Simulation summary

compound, case, theory, remark, result
wurtzite Al0.83Sc0.17N with 12.5% Gd on the cation sublattice, "σ = 0, single SQS configuration, Al34Sc8Gd6N48", r²SCAN+rVV10, -, volume per cation 23.64 Å3; c/a axial ratio 1.545; mean wurtzite internal parameter u 0.3922
polar orthorhombic ZrO2 (space group 29) with cation-site Al at 12.5% and compensating O vacancies on 3.12% of the O sublattice, "σ = 0, single SQS configuration, Zr28Al4O62", r²SCAN+rVV10, the polar phase is strongly distorted, volume per cation 33.34 Å3; mean polar displacement of the anions from their fluorite sites 0.171 Å
wurtzite AlN with 4.17% B on the cation sublattice, "film orientation (0001), -1% biaxial strain, Al46B2N48 simulation cell, one quasi-random structure", r²SCAN+rVV10, -, "volume per cation 20.03 Å3; c/a axial ratio 1.628; mean wurtzite internal parameter u 0.3788; σ_in-plane, mean (+ tensile, − compressive) -5.2 GPa"
Ge-substituted wurtzite Al0.75Sc0.25N (cation-site fraction 12.5%) with compensating cation vacancies (cation-site fraction 4.17%), "stress-free, one Al28Sc12Ge6N48 SQS, most favourable unconstrained ferroelectric reversal path identified in a cell of 48 f.u.", r²SCAN+rVV10, -, transition-state cell volume normalised by the number of cation sites 22.86 Å3; c/a (TS) 1.532; calculated bandgap energy (at the transition state) 2.9 eV